Computed values

HSE06 with spin-orbit coupling, on the junction's k-mesh run on calcium orthostannate (Ca2SnO4) (No. 55) finished: calculated SOC-included band gap of the junction's host crystal = 4.50 eV
HSE06 with spin-orbit coupling, on the junction's k-mesh run on Bi2Sb2Te3Se3 (R3m) finished: calculated SOC-included band gap of the junction's host crystal = 0.05 eV
HSE06 with spin-orbit coupling, on the junction's k-mesh run on PtZn2O4 (No. 74) finished: calculated SOC-included band gap of the junction's host crystal = 2.45 eV
HSE06 with spin-orbit coupling, on the junction's k-mesh run on SnHfO4 (No. 65) finished: calculated SOC-included band gap of the junction's host crystal = 4.12 eV